DFT results

[PET-MAD-S 1.6 (machine-learned potential)] GeSi₅ (P3m1, No. 156): formation energy = 0.00 eV/atom
[DFT (LDA)] MgZr3 (P-6m2): density of states within about 0.2 eV of the Fermi level = 0.877 states/eV per atom, mean Fermi velocity = 3.440 10⁵ m/s
[PET-OMAD-S (machine-learned potential)] atokite (Pd₃Sn) (remark: without LO-TO splitting): highest zone-center phonon frequency = 203 cm-1
[hybrid DFT (HSE06)] BaHfO₅Si (C2/c, No. 15): volume = 14.2 Å³/atom